Compound & Space group & Functional & Remark & Result \\
\hline
CoCrS3 & P21/m & r²SCAN & - & average atomic basin volume of cobalt from Bader analysis 9.2 Å3; average atomic basin volume of chromium from Bader analysis 9.6 Å3; average atomic basin volume of sulfur from Bader analysis 20.9 Å3 \\
B$_2$BaBe$_2$O$_6$ & Fddd & r²SCAN & - & hole eff. mass (c direction) 1.6 m₀; hole effective mass along [010] 2.4 m₀; hole effective mass along a 5.0 m₀ \\
Al$_2$Ga$_2$Pr & I4/mmm & r²SCAN & - & reflectivity (450 nm) 60 %; reflectivity (550 nm) 60 %; reflectivity (633 nm) 60 %; reflectivity (650 nm) 61 % \\
Ca$_3$CuMg$_2$ & Cmcm & r²SCAN & - & shortest Mg–Cu distance 2.79 angstrom; shortest Ca–Cu distance 3.00 angstrom \\
NiPt$_2$Se$_4$ & Fd-3m & r²SCAN & - & real permittivity ε′ at 633 nm -6.4; ε$_2$ at 633 nm 24 \\
PSc$_2$Te & R3m & r²SCAN & - & real permittivity ε′ at 633 nm 7.8; ε$_2$ at 633 nm 11 \\
Na3Pu2VSe6 & C2/m & r²SCAN & - & total magnetic moment per atom 1.00 μB per atom \\
AgF$_5$K$_4$ & I4/m & r2SCAN shifted to the HSE06 gap & - & n$_o$(589 nm) 1.47; n (E ∥ c, λ = 589 nm) 1.48 \\
BrCa$_2$FeO$_3$ & P4/nmm & r2SCAN+U+rVV10 & - & effective mass of electrons in the (001) plane 13 m₀ \\
Hf2Al3Ge3 & P-4m2 & r²SCAN & - & bulk elastic modulus 113 GPa \\
BaGe$_2$S$_5$ & Fd-3m & r2SCAN+rVV10 & - & E(VB) − E(VB−1) 0.00 eV \\
C$_{12}$H$_{20}$N$_{14}$Ni & P-1 & r2SCAN+rVV10 & - & conduction-band density-of-states effective mass 1.7 m₀; conduction-band effective DOS at 300 K 5.4e+19 cm⁻³; energy separation to the next conduction band of the same spin 0.33 eV; energy distance to the bottom of the conduction band of opposite spin 0.02 eV; m$_h$ 5.0 m₀; hole DOS mass m$_{dh}$ 5.2 m₀ \\
Sr$_3$Fe$_2$CmO$_8$ & Amm2 & r2SCAN+U & - & energy separation to the next valence band of the same spin 0.31 eV \\
C$_9$H$_8$N$_2$O$_2$S & P2$_1$ & r2SCAN+rVV10 & - & formation energy per atom -0.11 eV per atom \\
CsK2OI & P4/mmm & r2SCAN with spin–orbit coupling & - & valence-band spin splitting 0.00 meV; valence-band spin-splitting coefficient α 0.00 eV Å; SOC-induced conduction-band spin splitting 0.00 meV; conduction band spin splitting parameter α$_c$ 0.00 eV Å \\
Al$_2$MgO$_6$Sn & R3 & r²SCAN & - & effective mass of electrons in the (001) plane 0.40 m₀; effective electron mass in the c direction 0.44 m₀ \\
Co$_3$La$_2$Sn$_5$ & Ibam & r²SCAN & - & mean net atomic charge of La from Bader analysis 1.47 e; mean net atomic charge of Co from Bader analysis -0.43 e; mean net atomic charge of Sn from Bader analysis -0.33 e \\
As$_3$H$_2$NaO$_9$ & P-1 & r²SCAN & - & hole effective mass at 16° from [111] 33 m₀ \\
AgZrO(AsO4) & C2/c & r²SCAN & - & electric field gradient V$_{zz}$ at As -1.53 ×10²¹ V/m²; (V$_{xx}$ − V$_{yy}$)/V$_{zz}$ at the As site 0.29; absolute value of eQV_zz/h at the arsenic nucleus 11.5 MHz; highest ν$_{NQR}$(As) 5.83 MHz \\
Gd$_2$O$_7$Zr$_2$ & C2/m & r²SCAN & - & O 2p orbital occupancy per atom 4.9; VBM-referenced center of mass of the occupied O 2p partial DOS -1.55 eV \\
KCN & R3m & r²SCAN & - & mean atomic volume 19.3 Å³/atom \\
InPdPt$_2$ & P2$_1$/m & r²SCAN & - & formation energy per atom -0.41 eV per atom \\
Hf$_2$N$_2$Rh & I4/mmm & r²SCAN & metallic, and in good metals electrons carry most of the heat & Wiedemann–Franz electronic thermal conductivity at 300 K 45 W/m·K; ratio of bulk modulus to shear modulus 1.78; longitudinal sound velocity 5.97 km s⁻¹; transverse speed of sound 3.38 km s⁻¹; average acoustic velocity 3.76 km s⁻¹; Θ$_D$ 486 K; minimum lattice thermal conductivity 1.3 W/m·K \\
C$_9$H$_{15}$NO$_3$ & P2$_1$ & HSE & - & calculated minimum direct band gap 5.97 eV; calculated E$_g$^SOC 5.93 eV \\